Computed values

We ran PET-MAD-S 1.6 (machine-learned potential) on CdMg5 (space group P-62m) and found that its bulk modulus is 41 GPa.
We ran DFT (PBEsol) on LiAgTlAlS4 (space group I-4) and found that its mean electron effective mass is 0.26 m_e.
We ran MACE-MPA-0 (machine-learned potential) on Mg₂PbSnSe₄ (space group Pmm2) (remark: without LO-TO splitting) and found that its highest zone-center phonon frequency is 216 cm-1.
When LaCoAlGa (space group Cmc2₁) is calculated with TM (remark: doubtful: it includes the strain energy of another functional's geometry), the formation energy is -0.48 eV/atom.
When Hg₅Se₄Te (space group R3m) (-1.5% equibiaxial strain in (0001)) is calculated with AM05, the energy relative to the unstrained cell is 3.193 meV/atom and the mean in-plane stress, positive in tension is -1.137 GPa.
We ran WC on Cs₃ScF₆ (cesium hexafluoroscandate) (space group Fm3̄m) and found that its formation energy is -3.28 eV/atom.
When TiNi₄Al₅ (space group P4/mmm) (-2% equibiaxial strain in (001)) is calculated with r2SCAN meta-GGA, the volume is 12.4 Å³/atom.
We ran SevenNet-l3i5 (machine-learned potential) on Hf4MoC2N3 (space group I4mm) and found that its elastic constant C11 is 457.3 GPa, its elastic constant C12 is 234.6 GPa, its elastic constant C13 is 154.2 GPa, its elastic constant C33 is 231.5 GPa and its elastic constant C44 is -7.28 GPa.